formula  space group  method  remark  result
K2CuAl3F12  R-3m, No. 166  r²SCAN  -  Cu quadrupolar coupling magnitude 24.8 MHz; maximum copper nuclear quadrupole resonance (NQR) frequency 12.4 MHz; principal component of the electric field gradient at the aluminum site -2.53 ×10²¹ V/m²; Al quadrupolar asymmetry parameter ηQ 0.04; Al quadrupolar coupling magnitude 8.96 MHz; maximum aluminum nuclear quadrupole resonance (NQR) frequency 2.69 MHz
BaCu(CO3)F2  P63/m, No. 176  HSE06  -  calculated band-gap energy 3.8 eV
K2USnSe4  P2/m, No. 10  r²SCAN+rVV10  -  maximum spin moment within an atomic sphere 2.02 μ_B
Na2AgCuF8  P-1, No. 2  r²SCAN  -  principal component of the electric field gradient at the sodium site 0.38 ×10²¹ V/m²; Na quadrupolar asymmetry parameter ηQ 0.21; Na quadrupolar coupling magnitude 0.946 MHz; maximum sodium nuclear quadrupole resonance (NQR) frequency 0.476 MHz; principal component of the electric field gradient at the silver site -21.5 ×10²¹ V/m²; Ag quadrupolar asymmetry parameter ηQ 0.02
KTl2PaF8  I-4m2  r²SCAN  -  E above hull 6 meV per atom; E_coh per atom 4.79 eV atom⁻¹; mass density 6.15 g cm⁻³; ΔHf (incl. SOC) -3.227 eV atom⁻¹
LaZrZn4  P6/mmm, No. 191  r²SCAN  -  worst-axis resistivity scaling figure of merit ρ0 × λ 101 ×10⁻¹⁶ Ω m²
La2Ni3RuSn4  P-4m2, No. 115  r²SCAN  -  principal component of the electric field gradient at the lanthanum site -2.30 ×10²¹ V/m²; La quadrupolar asymmetry parameter ηQ 0.83; La quadrupolar coupling magnitude 11.5 MHz; maximum lanthanum nuclear quadrupole resonance (NQR) frequency 2.27 MHz; principal component of the electric field gradient at the ruthenium site -3.53 ×10²¹ V/m²; Ru quadrupolar asymmetry parameter ηQ 0.00
Ba2PdPtGa6  R-3m, No. 166  r²SCAN  metallic, and in good metals electrons carry most of the heat  B/G 1.87; longitudinal sound velocity 4.14 km/s; vt 2.32 km/s; mean acoustic wave velocity 2.58 km/s; Debye temp. 272 K; minimum lattice thermal conductivity 0.61 W/(m K)